At the HSE06 level, a K substitutional on B (KB) in h-BN (space group P63/mmc, no. 194) (remark: this charge state isn't settled) shows a distance from the K atom to its nearest neighbour, N (charge +1) of 2.49 Å, a displacement of the K atom from the lattice site (charge +1) of 1.31 Å, a distance from the K atom to its nearest neighbour, N (charge 0) of 2.46 Å, a displacement of the K atom from the lattice site (charge 0) of 1.42 Å, a distance from the K atom to its nearest neighbour, N (charge -1) of 2.52 Å and a displacement of the K atom from the lattice site (charge -1) of 1.42 Å.